Calculated properties

## EuGaBS4 in Ama2
DFT-r2SCAN results
density: 4.07 g/cm³
energy above competing phases: 25 meV/atom
cohesive energy: 4.47 eV/atom

## La3AlO in Pm-3m
DFT-PBE results
density: 5.96 g/cm³
energy above competing phases: -18 meV/atom
cohesive energy: 5.17 eV/atom
states at Fermi level: 0.54 per eV per atom

## ErS2 in I4/mcm
DFT-r2SCAN results
density: 6.40 g/cm³
energy above competing phases: 372 meV/atom
states at Fermi level: 0.56 per eV per atom

## LiCu2F6 in P42/mnm
DFT-r2SCAN results
density: 4.37 g/cm³
cohesive energy: 3.72 eV/atom

## RbAu (rubidium auride) in Pm-3m
DFT-r2SCAN results
density: 6.82 g/cm³
cohesive energy: 2.39 eV/atom
experiment: density 6.78 g/cm³ (CsCl type)

## Na3YBr6 (sodium yttrium bromide) in R-3
r²SCAN+rVV10 results
density: 3.50 g/cm³
energy above competing phases: 17 meV/atom
cohesive energy: 3.58 eV/atom

## Mn3VO6 in C2
r²SCAN+U results
density: 4.59 g/cm³

## C40 niobium disilicide in P6422
DFT-PBE results
density: 5.60 g/cm³
energy above competing phases: -190 meV/atom
cohesive energy: 5.93 eV/atom
states at Fermi level: 0.39 per eV per atom
experiment: density 5.7 g/cm³ (X-ray)

## FeO(OH) (iron oxyhydroxide) in Cc
r²SCAN+U results
density: 2.82 g/cm³
experiment: FeO(OH) (goethite, Pnma): density 4.26 g/cm³ (X-ray density)

## rhombohedral FeF3 in R-3c
r²SCAN+U+rVV10 results
density: 3.87 g/cm³
experiment: density 3.52 g/cm³ (293 K)

## MnFe5Pt2 in P-4m2
DFT-r2SCAN results
density: 11.27 g/cm³
energy above competing phases: 107 meV/atom
cohesive energy: 4.94 eV/atom
states at Fermi level: 0.47 per eV per atom

## MnSbF8 in P-1
r²SCAN+U+rVV10 results
density: 3.87 g/cm³
energy above competing phases: 25 meV/atom

## U4Re7Si6 in Im-3m
DFT-PBE results
density: 14.36 g/cm³
cohesive energy: 6.78 eV/atom
states at Fermi level: 1.05 per eV per atom

## BaCu2Se2 in Pnma
DFT-r2SCAN results
density: 6.47 g/cm³
energy above competing phases: 1 meV/atom
cohesive energy: 4.03 eV/atom

## BaMgF4 (barium magnesium fluoride) in Cmc21
DFT-r2SCAN results
density: 4.54 g/cm³
energy above competing phases: 4 meV/atom
cohesive energy: 5.23 eV/atom
experiment: density 4.5 g/cm³

## BiAlTeO6 in P312
DFT-r2SCAN results
density: 6.81 g/cm³
energy above competing phases: -12 meV/atom
cohesive energy: 4.63 eV/atom

## Tl2ScS2Cl in P21/m
DFT-r2SCAN results
density: 5.87 g/cm³
cohesive energy: 4.00 eV/atom

## LiLuTe2 in P63mc
r²SCAN+rVV10 results
density: 6.60 g/cm³
energy above competing phases: -44 meV/atom
cohesive energy: 4.24 eV/atom

## LiCrTcO4 in P4122
r²SCAN+U results
density: 4.94 g/cm³

## Cs2PbHgTe4 in I-42m
r²SCAN+rVV10 results
density: 6.28 g/cm³
energy above competing phases: 82 meV/atom
cohesive energy: 2.58 eV/atom

## Cs3AuSn4 in Pmmn
DFT-r2SCAN results
density: 5.06 g/cm³
energy above competing phases: -44 meV/atom
cohesive energy: 2.74 eV/atom

## RbLiMn2P2 in P4/nmm
r²SCAN+rVV10 results
density: 3.67 g/cm³
energy above competing phases: 20 meV/atom
cohesive energy: 3.43 eV/atom

## AgAsSe2 in Pbam
DFT-r2SCAN results
density: 5.94 g/cm³
energy above competing phases: 69 meV/atom
cohesive energy: 2.78 eV/atom
states at Fermi level: 0.11 per eV per atom

## Cs2CdTe2 in Ibam
DFT-r2SCAN results
density: 4.53 g/cm³
energy above competing phases: -46 meV/atom
cohesive energy: 2.50 eV/atom